Computed values

indium vanadate-V, Re at the In position (Re<sub>In</sub>), on 1 of 4 sublattice sites
functional: HSE06
computed largest spacing between adjacent energy levels near the Fermi level: 1.163 eV
computed E<sub>gap</sub> (HOMO-LUMO): 0.617 eV
total magnetic moment per cell: 4 μ_B
maximum atom-resolved spin moment: 1.342 μ_B